DFT results

According to GGA-PBEsol, the W_{Nb} defect in B1 CNb (1 in 16) has an electronic density of states near the Fermi level (within about 0.4 eV) of 0.363 states/eV per atom.

According to rSCAN, Li2CuAgO4 [Pmm2] has an electronic density of states near the Fermi level (within about 0.4 eV) of 0.390 states/eV per atom.

At the r²SCAN level, the V_{C}^{0} defect in CHfRu3 [Pm-3m, no. 221] (40-atom cell) shows an electronic density of states near the Fermi level (within about 0.4 eV) of 0.397 states/eV per atom.

According to rVV10, the Ru_{Ti} defect in 1T-S2Ti (1 in 9) (remark: doubtful: the moment doesn't fit the electron count, so bands are partly filled on this k-mesh) has an electronic density of states near the Fermi level (within about 0.4 eV) of 0.336 states/eV per atom, a spin polarization around the Fermi energy of -8.92 %, a total spin moment per cell of 0.841 μ_B and a max. atomic spin moment ms of 0.441 μ_B.

According to HSE, Ag4AlBa2Ga3 [C222, no. 21] has an electronic density of states near the Fermi level (within about 0.4 eV) of 0.510 states/eV per atom.

According to r2SCAN+SOC, AgCaGaMg [F-43m, no. 216] has an electronic density of states near the Fermi level (within about 0.4 eV) of 0.414 states/eV per atom.

At the BEEF-vdW level, Ga6NTi10 [P-31m, no. 162] shows an electronic density of states near the Fermi level (within about 0.4 eV) of 0.944 states/eV per atom.

According to GGA-PBEsol, Cu6PdPt5 [P2/m, no. 10] has an electronic density of states near the Fermi level (within about 0.4 eV) of 1.051 states/eV per atom.

At the OFR2 level, NNb8 [P42/mnm, no. 136] shows an electronic density of states near the Fermi level (within about 0.4 eV) of 0.908 states/eV per atom.

At the r²SCAN level, Fe3Mn3Ni4Pt2 [P2/m, no. 10] shows an electronic density of states near the Fermi level (within about 0.4 eV) of 0.567 states/eV per atom, a spin polarization around the Fermi energy of -29.78 % and a max. atomic spin moment ms of 3.696 μ_B.

At the GGA-PBEsol level, Ge2Si13C [Cm] shows an electronic density of states near the Fermi level (within about 0.4 eV) of 0.069 states/eV per atom.

At the mBEEF level, the Hf_{Sn} defect in α-OSn [P4/nmm, no. 129] (1 in 16) shows an electronic density of states near the Fermi level (within about 0.4 eV) of 0.116 states/eV per atom.